atomic N adsorbed on α-quartz SiO2(10-10) with 7.6 vicinal silanols per nm² (coverage 0.76 per nm², reacted: NH (with H from the surface, on O)) was studied in r2SCAN+rVV10 (remark: this method missed its lab check; other products may be lower), where its adsorption energy with surface reaction, referenced to the gas-phase molecule (exothermic negative) equals -1.54 eV. The band of the O-H stretch of OH bonded to Al and In (one mode per cell) at the reacting site before the step O-H* + O-AlMe2* → (O)2AlMe* + CH4 (earlier: AlMe3 monomer binds at O-H and loses Me as CH4) on a-InGaZnO4 (6.9 OH/nm²) (1.2 nm² supercell) was studied in r2SCAN+rVV10 (remark: one small patch, and a learned potential made the glass), where its average length of the stretching bonds equals 0.960 Å.